Compound  Symmetry  System  Functional  Remark  Result
Ga1 P1 W2  P4mm  in the unit cell of W2SiP  r²SCAN  without LO-TO splitting  top zone-centre optical mode 321 1/cm
Cu2 Ga2 Se1 Te3  C2  (001) in-plane biaxial strain of -3.6%, no out-of-plane cell relaxation  mTASK  -  theoretical energy gap 1.3 eV